Simulation summary

Al2Lu [Fd-3m], added Lu atom, having taken the site of one Al, which it pushed off by r2SCAN + dilute-defect thermodynamics (remark: not checked against measurements; may not be converged with the cell's size) → low-T effective defect formation energy, E_f^eff, for the on-stoichiometry crystal 5.07 eV
NiSi [Pnma], one added atom of silicon, having replaced one Ni by kick-out, that Ni pushed off its site by PBEsol + dilute-defect thermodynamics (remark: not checked against measurements) → low-T effective defect formation energy, E_f^eff, for the on-stoichiometry crystal 3.03 eV